Calculated properties

compound	space group	system	functional	remark	surface energy [J/m²]	observed
HgZn4S3Se2	Imm2, No. 44	(100)-oriented surface, 7.9 Å film	PBEsol	-	0.4	-
RuPt4Pd3	I4/mmm, No. 139	(100)-oriented surface, 5.8 Å film	r2SCAN	-	2.1	-
SrMgZnGe2	I-4m2, No. 119	(100)-oriented surface, 4.4 Å film	r2SCAN	-	0.8	-
KCaBrI2	P2_1/m, No. 11	(010)-oriented surface, 4.6 Å film	HSE03	doubtful: it includes the strain energy of another functional's geometry	0.1	-
PdAuNiSn2	P3m1	(11-20) surface, 4.4 Å film	r2SCAN	-	0.9	-
MgSc2Pd4Sn	R-3m	(11-20) surface, 4.6 Å film	PBEsol	-	1.3	-
IrCo2Ga	F-43m, No. 216	(110)-oriented surface, 4.1 Å film	HSE06	doubtful: it includes the strain energy of another functional's geometry	1.6	-
Ga5PSb4	Imm2, No. 44	(100)-oriented surface, 4.2 Å film	PBEsol	-	0.5	-
La2Ru2Ga2C	C2/m	(010) surface, 10.6 Å film	r2SCAN	-	1.7	-
α-Co	P6_3/mmc, No. 194	(0001)-oriented surface, 6.0 Å film	LDA (VWN)	doubtful: it includes the strain energy of another functional's geometry	2.8	Co (β (HCP), P63/mmc): mean surface energy 2.1 J/m²
NiSe	P4_2/mnm, No. 136	(100)-oriented surface, 9.6 Å film	PBEsol	-	0.5	-
Mg2CdHgSe4	P3m1, No. 156	(11-20)-oriented surface, 4.3 Å film	PBEsol	-	0.3	-